1. intermetallic Sr6Pt2Pd [P-31m]: DFT-LDA (remark: doubtful: it includes the strain energy of another functional's geometry) enthalpy of formation -0.49 eV atom⁻¹
2. K2TaNbO6 [Fm-3m]: r2SCAN meta-GGA enthalpy of formation -2.89 eV atom⁻¹
3. ScSbO4 [P2_1/c]: MACE-MPA-0 (machine-learned potential) enthalpy of formation -2.50 eV atom⁻¹
4. tin selenide SnSe5 [C2/m]: DFT-LDA (remark: doubtful: it includes the strain energy of another functional's geometry) enthalpy of formation -0.09 eV atom⁻¹
5. intermetallic Rh2Pt [P-3m1]: SevenNet-l3i5 (machine-learned potential) enthalpy of formation 0.00 eV atom⁻¹
6. silver telluride Ag2Te3 [Immm]: MS-B86bl (remark: doubtful: it includes the strain energy of another functional's geometry) enthalpy of formation 0.01 eV atom⁻¹
7. PtPdV6Si2Ge2 [Pm]: r2SCAN meta-GGA enthalpy of formation -0.37 eV atom⁻¹
8. Sn2GeSi3N8 [Cc]: DFT (PBEsol) (remark: doubtful: two programs disagree under PBEsol) enthalpy of formation -0.53 eV atom⁻¹
9. weissbergite (thallium antimony sulfide) [P-1]: DFT-LDA (remark: doubtful: it includes the strain energy of another functional's geometry) enthalpy of formation -0.34 eV atom⁻¹
10. calcium scandium hafnium arsenide Ca3Sc2HfAs6 [C2/m]: MACE-MPA-0 (machine-learned potential) enthalpy of formation -1.15 eV atom⁻¹
11. CdHg2Te3 [F222]: DFT-LDA (remark: doubtful: it includes the strain energy of another functional's geometry) enthalpy of formation -0.07 eV atom⁻¹
12. CsIF [I4/mmm]: r2SCAN meta-GGA enthalpy of formation -2.02 eV atom⁻¹
13. calcium zinc copper germanide Ca2Zn7Cu5Ge4 [Fmm2]: HSE06 hybrid DFT enthalpy of formation -0.21 eV atom⁻¹
14. lanthanum iridium gallium germanide LaIr2GaGe [P4/nmm]: DFT (PBEsol) enthalpy of formation -0.78 eV atom⁻¹
15. yttrium copper silver selenide Y2CuAgSe4 [Pm]: DFT (PBEsol) enthalpy of formation -1.21 eV atom⁻¹
16. magnesium mercury zinc selenide MgHg2Zn2Se5 [I-4m2]: r2SCAN meta-GGA enthalpy of formation -0.71 eV atom⁻¹
17. yttrium palladium germanide Y2PdGe [Amm2]: DFT (PBEsol) enthalpy of formation -0.93 eV atom⁻¹
18. intermetallic TaW5Mo6 [Immm]: r²SCAN+SOC (remark: doubtful: it includes the strain energy of another functional's geometry) enthalpy of formation -0.05 eV atom⁻¹
19. InGa4Sb5 [I-4]: r2SCAN meta-GGA enthalpy of formation -0.23 eV atom⁻¹
20. AlPS4 (aluminum thiophosphate) [C2/m]: PET-OMat-S+D3(BJ) (machine-learned potential) enthalpy of formation -0.69 eV atom⁻¹
21. beta-HfMo2O8 [C2/c]: HSE06 hybrid DFT enthalpy of formation -2.43 eV atom⁻¹
22. Sr2PdO4 [Pbam]: HSE06 hybrid DFT enthalpy of formation -1.78 eV atom⁻¹
23. Cs2PdH4 [I4/mmm]: DFT (PBEsol) enthalpy of formation -0.32 eV atom⁻¹
24. intermetallic Au2Cu2Sn [P4/mbm]: HSE06 hybrid DFT (remark: doubtful: it includes the strain energy of another functional's geometry) enthalpy of formation -0.04 eV atom⁻¹